DFT results

Calculations on neutral F at an interstitial site in ordered Sn$_{0.125}$Si$_{0.875}$ (P2$_{1}$/m) (32-atom cell, Si-rich) with GGA-PBEsol yield a formation energy of -2.34 eV.
With r²SCAN, we obtain for YGa$_{6}$Al (P4/mmm) a DOS within ~0.4 eV of E$_{F}$ of 0.366 states/eV per atom.
Calculations on NbCoSi (F$\bar{4}$3m) with r²SCAN yield a ν (Hill average) of 0.261, a longitudinal acoustic velocity (polycrystalline average) of 7.309 km s⁻¹, a transverse elastic wave velocity in the polycrystal of 4.160 km s⁻¹ and a Debye temperature (elastic) of 563.1 K.
Calculations on a neutral missing Si atom in a sheet of AlPSiS (48-atom cell) with r2SCAN+D4 (remark: doubtful) yield an E$_{vac}$ − E$_{VBM}$ of 5.97 eV.